Simulation summary

| crystal | symmetry | method | intensity reflection coefficient at 450 nm [%] | intensity reflection coefficient at 550 nm [%] | intensity reflection coefficient at 633 nm [%] | intensity reflection coefficient at 650 nm [%] |
|---|---|---|---|---|---|---|
| cubic ScHfPd₂ | Fm3̄m | r2SCAN | 19 | 47 | 60 | 62 |
| orthorhombic MgNi₆Al₅ | Immm | r2SCAN | 47 | 37 | 38 | 40 |
| tetragonal BaIrGa | P4/nmm | r2SCAN+rVV10 | 46 | 42 | 50 | 54 |
| cubic MgTaRu₂ | Fm3̄m | r2SCAN | 47 | 48 | 52 | 51 |
| monoclinic NiCoTe₄ | P2/m | r2SCAN+rVV10 | 53 | 58 | 60 | 59 |
| Mg8Au2Ga | Immm | r2SCAN | 73 | 72 | 68 | 67 |
| MgZrAs | P4/nmm | r2SCAN | 47 | 42 | 41 | 42 |
| tetragonal TiZnSb | P4/nmm | r2SCAN | 47 | 45 | 49 | 49 |
| hexagonal NaMo₃S₃ | P6₃/m | r2SCAN | 46 | 38 | 36 | 37 |
| orthorhombic Mg₂Hf₃Zn₂ | Cmmm | r2SCAN | 64 | 64 | 65 | 65 |
| tetragonal EuIn | P4/mmm | r2SCAN | 66 | 58 | 54 | 53 |
| orthorhombic La₂Ni₄In₃ | Cmce | r2SCAN | 49 | 49 | 50 | 50 |